Calculated properties

Within r2SCAN meta-GGA, wurtzite AlN [P63mc] (-3.6% biaxial strain in the (10-10) plane, other dimensions held) is found to have a calculated band gap of 5.5 eV. Experiment gives unstrained AlN (2H, P63mc) a band gap of 6.2 eV (direct).

CdZn$_2$S$_3$ [Cc] (at 2 GPa) was studied in DFT-LDA, where its calculated band gap equals 1.9 eV.

Rb$_3$YBr$_6$ [R$\bar{3}$] (on the lattice of Rb3ScBr6) was studied in DFT-LDA, where its calculated band gap equals 4.2 eV.

Within HSE06 hybrid DFT, SrBi2S6 [P-31m] (+2% uniaxial strain along [1-100]) is found to have a calculated band gap of 0.7 eV.